Computed values

Within SevenNet-0 (machine-learned potential), MoFeCo2P2 (molybdenum iron cobalt phosphide) (No. 189) is found to have a bulk modulus of 181 GPa.

Within r2SCAN+D3(BJ), HfSSe (No. 12) is found to have a formation energy from the elements of -1.72 eV per atom.

BaLiAgGeSe4 (I-4) (+3% uniaxial strain along [001]) was studied in GGA-PBEsol (remark: without LO-TO splitting), where its highest Γ-point phonon frequency equals 325 cm^-1.

LiFeS2 (lithium iron sulfide) (No. 12) ((001) in-plane biaxial strain of -1.5%) was studied in GGA-PBEsol, where its maximum local spin moment equals 0.890 μ_B, its E_strained − E_unstrained equals 4.516 meV/atom and its average of the two in-plane principal stresses (tension taken as positive) equals -3.295 GPa.

Nb6PbGe (niobium lead germanide) (No. 187) was studied in GGA-PBEsol, where its ρ equals 9.745 g/cm3, its average nearest-neighbor distance ⟨dNN⟩ equals 2.827 Å, its cell length a equals 5.832 Å, its cell length c equals 4.844 Å and its mean bond length between the Nb site and its 12 nearest neighbours equals 2.929 Å.

Al3AsSb2 (No. 156) was studied in DFT-LDA, where its isotropic aggregate VS equals 2.878 km/s and its Debye characteristic temperature from elastic data equals 320.1 K.

Within GGA-PBEsol, SnGe7Si4 (No. 156) is found to have a mean atomic volume of 22.8 A^3/atom.

Within GGA-PBE, 2H-MoS2 (P63/mmc) is found to have a calculated minimum direct energy gap of 1.658 eV.

Within PBEsol+U, KLaTi2O6 (potassium lanthanum titanium oxide) (No. 123) (remark: without LO-TO splitting) is found to have a highest Γ-point phonon frequency of 739 cm^-1.

Within GGA-PBEsol, Hg2BeTe3 (mercury beryllium telluride) (No. 156) is found to have a ρ of 7.241 g/cm3, an average nearest-neighbor distance ⟨dNN⟩ of 2.624 Å, a cell length a of 4.390 Å, a cell length c of 10.89 Å and a mean bond length between the Be site and its 4 nearest neighbours of 2.564 Å.

A nanosheet of GeBiSbS4 was studied in SevenNet-0 (machine-learned potential) (remark: without LO-TO splitting), where its highest Γ-point phonon frequency equals 272 cm^-1.

lithium aluminum hexahydride (No. 148) (uniaxially strained by +1% along [0001]) was studied in PBE+D3(BJ), where its directionally averaged hole effective mass (harmonic mean) equals 0.999 m_0.

MgZnO2 (magnesium zinc oxide) (No. 12) (uniaxially strained by -2.4% along [100]) was studied in DFT-LDA, where its effective mass of electrons equals 0.28 m_0.

Ga3AlO6 (Cm) (-2.4% biaxial strain in the (100) plane) was studied in GGA-PBE, where its maximum first-shell bond length around gallium equals 2.124 Å and its out-of-plane strain ε⊥ for the (100) orientation equals 2.885 %.

Ag2NiSn (Pm) was studied in SevenNet-0 (machine-learned potential), where its formation energy from the elements equals 0.02 eV per atom.

Within GGA-PBE, hafnium diselenide (No. 141) is found to have a mean atomic volume of 27.0 A^3/atom.

Within PET-OMAD-S (machine-learned potential), Al2PSb (No. 160) ((10-10) in-plane biaxial strain of -1.5%) is found to have a lowest zone-center optical phonon frequency (negative if imaginary) of 64.61 cm^-1.

NbMo3Se8 (niobium molybdenum selenide) (No. 187) (same cell size and shape as NbMo3S8) was studied in WC (remark: doubtful), where its near-Fermi-level density of states (DOS, window half-width ≈ 0.4 eV) equals 0.232 states/eV per atom.

Within PBE0@PBE, orthorhombic Ca3NAs ((010) in-plane biaxial strain of +1%) is found to have a calculated minimum direct energy gap of 2.595 eV.

intermetallic MoRu (No. 164) was studied in GGA-PBEsol (remark: doubtful: it includes the strain energy of another functional's geometry), where its formation energy from the elements equals 0.14 eV per atom.

tetragonal praseodymium orthovanadate (No. 141) was studied in PBE+U, where its mean atomic volume equals 15.3 A^3/atom.

Within vdW-DF-cx, fluorite-type PtGa2 (Fm-3m) (-0.8% biaxial strain in the (001) plane) (remark: without LO-TO splitting) is found to have a highest Γ-point phonon frequency of 167 cm^-1.

Bi4P3Cl3 (No. 8) was studied in DFT-LDA, where its near-Fermi-level density of states (DOS, window half-width ≈ 0.2 eV) equals 0.266 states/eV per atom.

scandium aluminate (No. 161) (under 2.5 GPa pressure) was studied in GGA-PBEsol, where its cell length a equals 5.048 Å, its ρ equals 4.146 g/cm3, its average nearest-neighbor distance ⟨dNN⟩ equals 1.904 Å and its mean bond length between the Sc site and its 6 nearest neighbours equals 2.117 Å. Measurements on ScAlO3 (perovskite, Pnma) at ambient pressure find a density of 4.28 g/cm³.